Calculated properties

triclinic AlGaSe3TeZn (P1) was studied in SevenNet-l3i5 (machine-learned potential) (remark: without LO-TO splitting), where its top zone-centre optical mode equals 343 cm^-1. Mn3Si (Pm-3n) was studied in PET-OMat-S (machine-learned potential), where its bulk modulus K equals 199 GPa. Within DFT (PBEsol), Zn2PN3 (Cmce) is found to have a m_h* (harmonic average over directions) of 1.152 m₀ and a median energy of optical excitations of 6.865 eV. Within PET-OMat-S+D3(BJ) (machine-learned potential), rhombohedral Al2Ga2N7Sc3 (R3m) (+2.4% uniaxial strain along [11-20]) is found to have an atomic volume of 10 Å3/atom. Within r2SCAN meta-GGA, CrFe2Pt (I-4m2) (remark: doubtful) is found to have a formation energy from the elements of -0.2 eV atom⁻¹. Within HSE06 hybrid DFT, Sc2SbTe (Pmmn) is found to have an electronic density of states near the Fermi level (within about 0.2 eV) of 0.389 states/eV per atom. Within DFT (PBEsol), tetragonal CrSe4V4 (I4/m) is found to have an electronic density of states near the Fermi level (within about 0.2 eV) of 0.432 states/eV per atom. tetragonal Al2CuGaMn2 (I4/mmm) was studied in DFT (PBEsol), where its crystal density equals 6.417 g/cm3, its average nearest-neighbor distance equals 2.576 Å, its a-axis length equals 3.848 Å, its unit-cell parameter c equals 20.77 Å and its average Mn-site bond length (14 nearest neighbors) equals 2.746 Å. Within TASK, In4Ga3AlAs8 (P-4m2) is found to have an average electron effective mass of 0.07 m₀. Within rVV10, C20H14MnS10 (P-1) is found to have a total magnetic moment per atom of 0.1 μB per atom. Within MS1, tetragonal AlIrTaTc (P4/nmm) is found to have an atomic volume of 15 Å3/atom. Within SCAN+rVV10, tetragonal La2MnP4Pd3 (P-4m2) (remark: not the ground state) is found to have a formation energy from the elements of -1.1 eV atom⁻¹. CoAg2Cu3 (P3m1) was studied in MACE-MPA-0 (machine-learned potential) (remark: without LO-TO splitting), where its top zone-centre optical mode equals 210 cm^-1. Within DFT (PBEsol), Ti3Pt4Bi4 (I-42m) (remark: doubtful: the gap is so narrow that the bands may be inverted) is found to have an average electron effective mass of 0.38 m₀. Within MACE-MPA-0 (machine-learned potential), moganite (O2Si) (C2/c) (-1.6% biaxial strain in the (010) plane) is found to have a strain energy of 1.810 meV/atom and an average in-plane stress (σ_xx + σ_yy)/2 (tensile > 0) of -1.334 GPa. Within r2SCAN meta-GGA, tetragonal CaHf2Pt3 (P4/mmm) is found to have an atomic volume of 20 Å3/atom.